a Pca2_1 ZrO<sub>2</sub> (011) slab in vacuum (8 cation layers) (ε<sub>biaxial</sub> = -3%, bare slab, polar axis ∥ [001]) was studied in r2SCAN+rVV10 (remark: not checked against measurements; it may have no barrier to the lower form; only metastable), where its distance between cation planes 7 and 8, counting from the positively polarised side equals 1.600 Å.
Within r2SCAN+rVV10, a free-standing (011) film of 8 cation layers cut from monoclinic (P21/c) Hf0.5Zr0.5O2 (Hf and Zr in alternate planes, with 3 HCl taken up on each face per 38 Å² cell) (remark: not checked against measurements; some molecules are loosely bound and turn easily; sensitive to the arrangement of H) is found to have a cation layer 7–8 spacing (numbering from the higher-E<sub>vac</sub> side) of 1.628 Å.